Simulation summary

PBEsol run on monoclinic hafnia (P21/c), Er_Hf center, charge state -1 finished: on-site force constant of Er (softest direction) = 18.2 eV/Å², on-site force constant of Er (intermediate direction) = 20.3 eV/Å², on-site force constant of Er (stiffest direction) = 21.2 eV/Å²